| crystal | system | functional | remark | result |
|---|---|---|---|---|
| splitting of Si(OH)3–CH3 (a cluster mimicking low-k organosilica) at the Si–C bond by HF2⁻ under aqueous conditions | explicit solvation by 3 further H2O, 1 mol dm⁻³ etchant, by an associative mechanism | PBE0-D3(BJ)/SMD//B3LYP-D4 | this method missed its lab check; B3LYP-D4 and ωB97M-V disagree, so the saddle may be misplaced | Gibbs free energy barrier at 25 °C (largest rise from the reactants or any preceding minimum) 156.5 kJ mol⁻¹; log10 of the Eyring rate constant per bond (s⁻¹) at 25 °C and 1 M etchant -14.6 |
| SiGe oxide etching by aqueous HF plus H3O⁺ (cluster Ge(OH)2F-OSiH3, Ge-O bond broken) | associative alternative to the most favorable pathway found, 1 M etchant as a preformed complex, 3 added explicit waters | ωB97M-V/SMD//B3LYP-D4 | this method missed its lab check | Gibbs free energy barrier at 25 °C (largest rise from the reactants or any preceding minimum) 40.2 kJ mol⁻¹ |
| the aqueous cleavage of the Hf-O bond of Hf(OH)3-OHf(OH)3 (a cluster model of HfO2) by H2O2 (keeping its O-O bond) | 3 further explicit waters, etchant at 1 mol/L, an alternative to the lowest path found, a path on which the metal first binds the new group | r2SCAN-D4/SMD//B3LYP-D4 | this method missed its lab check; the metal has fewer neighbors than in many solids, so may react far more easily than its film; the metal may hold too few waters; ωB97M-V's barriers on metals are below measured ones; forms with a further bridge, which can be much lower, were left out | Gibbs free energy barrier at 25 °C (largest rise from the reactants or any preceding minimum) 66.1 kJ mol⁻¹ |
| the aqueous cleavage of the Y-O bond of YCl2(H2O)-OY(OH)2(H2O) (a cluster model of Y2O3) by H2O2 (keeping its O-O bond) | 3 further explicit waters, etchant at 1 mol/L, a path on which the metal first binds the new group | LC-ωPBE-D3(BJ)/SMD//B3LYP-D4 | this method missed its lab check; the metal has fewer neighbors than in many solids, so may react far more easily than its film; the metal may hold too few waters; ωB97M-V's barriers on metals are below measured ones; forms with a further bridge, which can be much lower, were left out | Gibbs free energy barrier at 25 °C (largest rise from the reactants or any preceding minimum) 37.2 kJ mol⁻¹; log10 of the Eyring rate constant per bond (s⁻¹) at 25 °C and 1 M etchant 6.3 |